Computed values

Task: estimate the r2SCAN meta-GGA result for HgTlRb2F6 (space group Fm-3m, #225).
Answer: volumetric mass density 5.90 g/cc, cohesive energy of the solid 3.17 eV/atom and electronic density of states at the Fermi level N(E_F) 0.16 per eV per atom

Q: What does r2SCAN meta-GGA give for InIr2Er (space group P6_3/mmc, #194)?
A: The E_form is -0.5 eV/atom.

Task: estimate the r2SCAN meta-GGA result for RuMg7Tb2 (space group P4/mmm, #123).
Answer: atomic volume 23 A^3/atom

Q: What does r2SCAN meta-GGA give for AlIrSi (space group C2/m, #12)?
A: The E_form is -0.5 eV/atom.